Computed values

r2SCAN meta-GGA predicts that amorphous In49Zn26Sn25 oxide (remark: a learned potential made the glass) has a static dielectric constant of 14.877.
r2SCAN meta-GGA gives amorphous 39La₂O₃-31Sc₂O₃-30Al₂O₃ (mol%) (remark: a learned potential made the glass) a static dielectric constant of 18.541.
r2SCAN meta-GGA gives amorphous 92HfO₂-8SrO (mol%) (remark: a learned potential made the glass) a static dielectric constant of 17.808.
r2SCAN meta-GGA gives amorphous 76TiO₂-17Al₂O₃-7SiO₂ (mol%) (remark: a learned potential made the glass) a static dielectric constant of 19.323.
r2SCAN meta-GGA gives amorphous 61.3Nb₂O₅-38.7HfO₂ (mol%) (remark: a learned potential made the glass) a static dielectric constant of 19.308.
r2SCAN+rVV10 predicts that amorphous Ge₁₄S₄₇Se₂₃Te₁₆ (remark: a learned potential made the glass) has a static dielectric constant of 10.6.
r2SCAN meta-GGA predicts that amorphous 33.3Ta₂O₅-40ZrO₂-26.7TeO₂ (mol%) (remark: a learned potential made the glass) has a static dielectric constant of 19.702.
r2SCAN meta-GGA gives amorphous 80.2SiO₂-16.8P₂O₅-3K₂O (mol%) (remark: a learned potential made the glass) a static dielectric constant of 4.362.